According to r²SCAN, MnFe8Co3Pd4 (No. 99) has a bulk modulus of 174 GPa.
According to GGA-PBEsol, LiCd2GaS4 (No. 82) (on the lattice of LiCd2GaSe4) has a bulk modulus of 27 GPa.
According to MACE-MPA-0 (machine-learned potential), Fe2Co3Ga (No. 164) has a bulk modulus of 206 GPa.
At the PET-OMat-S (machine-learned potential) level, CoPdSi4 (No. 166) shows a bulk modulus of 140 GPa.
At the GGA-PBEsol level, TlYbS2 (P63/mmc) shows a bulk modulus of 54 GPa.
According to MACE-MPA-0 (machine-learned potential), RuCo3Ni (Imm2) has a bulk modulus of 214 GPa.
According to PET-OMat-S (machine-learned potential), barium digermanate (BaGe2O5) (No. 12) has a bulk modulus of 102 GPa.
According to r²SCAN, MgZr3O (No. 63) has a bulk modulus of 109 GPa.